Simulation summary

ordered Hg<sub>0.6</sub>Zn<sub>0.4</sub>Te (space group F222), copper dopant on a zinc site (CuZn), 1/6 substitution; DFT-r2SCAN; unit-cell edge length a 6.332 Å; lattice constant b 6.334 Å; c 32.12 Å; ⟨d⟩ from the doped site to its 4 NNs 2.584 Å; relative change in volume per atom -1.052 %
YSc4In2N7 (space group C2/m), Pb substituting for Sc (site 2 of 2), 1 in 8; DFT-r2SCAN; unit-cell edge length a 10.80 Å; lattice constant b 3.298 Å; c 9.921 Å; ⟨d⟩ from the doped site to its 6 NNs 2.429 Å; relative change in volume per atom 2.789 %
rhodochrosite (MnCO3) (space group R-3c); DFT-r2SCAN; unit-cell edge length a 4.775 Å; c 15.51 Å; vs experiment: a = 4.74 Å (rhodochrosite)
KHSeO<sub>3</sub> (space group P-1); DFT-HSE06; unit-cell edge length a 5.158 Å; lattice constant b 5.771 Å; c 6.768 Å; ρ<sub>calc</sub> 3.091 g/cc; nearest-neighbor distance averaged over all atoms 1.626 Å; shortest interatomic distance d<sub>min</sub> 0.996 Å
Ag3CuZn12 (space group P4/mmm), Cd substituting for Zn (site 2 of 5), 8.33% Cd; DFT-r2SCAN; unit-cell edge length a 3.932 Å; c 15.34 Å; ⟨d⟩ from the doped site to its 12 NNs 2.846 Å; relative change in volume per atom 3.107 %
AgCuSn (space group F-43m), lead dopant on a silver site (PbAg), 1/8 substitution; DFT-r2SCAN; unit-cell edge length a 6.179 Å; ⟨d⟩ from the doped site to its 4 NNs 2.707 Å; relative change in volume per atom 2.666 %
In<sub>4</sub>Al<sub>3</sub>As<sub>7</sub> (space group Imm2), tellurium dopant on an arsenic site (TeAs) (next to 3 Al and 1 In), 1/14 substitution; DFT-r2SCAN; unit-cell edge length a 4.227 Å; lattice constant b 29.82 Å; c 5.925 Å; ⟨d⟩ from the doped site to its 4 NNs 2.785 Å; relative change in volume per atom 2.847 %
Y2Ge (space group P31m), Pb substituting for Ge (site 2 of 2), 1 in 9; DFT-r2SCAN; unit-cell edge length a 7.983 Å; c 4.276 Å; ⟨d⟩ from the doped site to its 9 NNs 3.238 Å; relative change in volume per atom 1.796 %
Cu2HgSnS4 (space group I-42m), Pt substituting for Sn, 1 in 5; DFT-r2SCAN; unit-cell edge length a 5.522 Å; c 11.01 Å; ⟨d⟩ from the doped site to its 4 NNs 2.333 Å; relative change in volume per atom -1.621 %
Hf<sub>2</sub>TaAu (space group P4/mmm); DFT-r2SCAN; unit-cell edge length a 3.343 Å; c 7.005 Å
MgPd2Au5 (space group Pbam), Ag substituting for Pd, 1 in 8; DFT-r2SCAN; unit-cell edge length a 5.743 Å; lattice constant b 11.48 Å; c 4.067 Å; ⟨d⟩ from the doped site to its 12 NNs 2.894 Å; relative change in volume per atom 0.538 %
InAl<sub>3</sub>AsSb<sub>3</sub> (space group Pm), gallium dopant on an aluminum site (GaAl) (next to 1 As and 3 Sb), 1/12 substitution; DFT-r2SCAN; unit-cell edge length a 7.520 Å; lattice constant b 4.339 Å; c 7.545 Å; ⟨d⟩ from the doped site to its 4 NNs 2.640 Å; relative change in volume per atom -0.074 %
AgNCO (space group P2<sub>1</sub>/m), manganese dopant on a silver site (MnAg), 1/8 substitution; r2SCAN+D3(BJ); unit-cell edge length a 3.342 Å; lattice constant b 6.035 Å; c 5.658 Å; ⟨d⟩ from the doped site to its 2 NNs 1.962 Å; relative change in volume per atom -0.626 %
MgPd9Cu2 (space group P4/mmm), Ag substituting for Cu, 1 in 8; DFT-r2SCAN; unit-cell edge length a 3.878 Å; c 11.63 Å; ⟨d⟩ from the doped site to its 12 NNs 2.774 Å; relative change in volume per atom 0.769 %
stannite-type Cu<sub>2</sub>HgGeTe<sub>4</sub>; DFT-r2SCAN; unit-cell edge length a 6.187 Å; c 11.99 Å; ρ<sub>calc</sub> 6.591 g/cc; nearest-neighbor distance averaged over all atoms 2.613 Å; shortest interatomic distance d<sub>min</sub> 2.569 Å; vs experiment: a = 6.114, c = 11.928 Å (stannite, 300 K), density 6.783 g/cm³ (stannite, 300 K, X-ray)
Ho2PdZn (space group P4/mmm); DFT-PBEsol; unit-cell edge length a 3.508 Å; c 6.886 Å; ρ<sub>calc</sub> 9.830 g/cc; nearest-neighbor distance averaged over all atoms 3.007 Å; shortest interatomic distance d<sub>min</sub> 2.995 Å
PuBi (space group Fm-3m), La substituting for Pu, 1 in 16; DFT-PBEsol; unit-cell edge length a 6.322 Å; ⟨d⟩ from the doped site to its 6 NNs 3.216 Å; relative change in volume per atom 0.862 %
ordered Sn<sub>0.1</sub>Si<sub>0.4</sub>Ge<sub>0.5</sub> (space group R3m), aluminum dopant on a silicon site (AlSi) (site 1 of 4), 1/16 substitution; DFT-r2SCAN; unit-cell edge length a 3.993 Å; c 49.45 Å; ⟨d⟩ from the doped site to its 4 NNs 2.447 Å; relative change in volume per atom 0.305 %
HfNb<sub>2</sub>WN<sub>4</sub> (space group P-6m2); DFT-r2SCAN; unit-cell edge length a 2.975 Å; c 11.20 Å; ρ<sub>calc</sub> 11.69 g/cc; nearest-neighbor distance averaged over all atoms 2.183 Å; shortest interatomic distance d<sub>min</sub> 2.169 Å
Nb2Zn3Ga (space group R-3m), Hf substituting for Nb, 1 in 8; DFT-r2SCAN; unit-cell edge length a 4.999 Å; c 12.49 Å; ⟨d⟩ from the doped site to its 16 NNs 3.002 Å; relative change in volume per atom 0.981 %
Fr<sub>2</sub>KNiF<sub>6</sub> (space group I4/mmm); DFT-PBEsol; unit-cell edge length a 6.269 Å; c 9.199 Å
Hf3TiS8 (space group R-3m), Nb substituting for Hf, 1 in 12; r2SCAN+D3(BJ); unit-cell edge length a 7.130 Å; c 17.83 Å; ⟨d⟩ from the doped site to its 6 NNs 2.474 Å; relative change in volume per atom -1.424 %
MgSiO<sub>3</sub> perovskite, lead dopant on a silicon site (PbSi), 12.5% Pb doping; DFT-HSE06; unit-cell edge length a 5.025 Å; lattice constant b 7.056 Å; c 4.840 Å; ⟨d⟩ from the doped site to its 6 NNs 2.063 Å; relative change in volume per atom 6.130 %
Ag<sub>3</sub>Cu (space group P4/nmm), gold dopant on a copper site (AuCu), 12.5% Au doping; DFT-r2SCAN; unit-cell edge length a 2.879 Å; c 15.50 Å; ⟨d⟩ from the doped site to its 13 NNs 2.792 Å; relative change in volume per atom 1.524 %